Computed values

When Ir diffusion by exchange with a vacancy in zirconium(III) nitride (Fm-3m, no. 225) (substitutional on the N site, paired with a N vacancy, chemical potentials limited by the elemental phases or spontaneous vacancy formation, competing compounds neglected) is calculated with r2SCAN (remark: this method missed its lab check; diffusion in real samples may be far faster), the activation energy for diffusion including vacancy formation in the zirconium-rich limit is 3.35 eV and the activation energy for diffusion including vacancy formation in the nitrogen-rich limit is 5.57 eV.

We ran RPBE on r2SCAN geometries on In diffusion by exchange with a vacancy in vanadium(III) nitride (P-6m2, no. 187) (In on an N site next to an N vacancy, the lowest-energy complex having In shifted to V's site, μ limits set by elemental references or spontaneous vacancies, other phases excluded) (remark: the same calculation in r2SCAN missed its lab check; a structure wasn't relaxed in its final electronic state; an upper bound; diffusion in real samples may be far faster) and found that its activation energy for diffusion including vacancy formation in the vanadium-rich limit is 3.27 eV and its activation energy for diffusion including vacancy formation in the nitrogen-rich limit is 5.21 eV.